Calculated properties

Formula  Case  Functional  Remark  Stable charge with the Fermi level at the VBM of monolayer WS2 [e]  Stable charge with the Fermi level at the CBM of monolayer WS2 [e]
S-vacancy–2F complex near the interface of an amorphous HfO2 overlayer on monolayer WS2  defect depth 1.5 Å from interface 1, host monolayer WS2  TASK  one site in one model; shallow levels aren't counted; includes a wider rearrangement of the stack  2  -1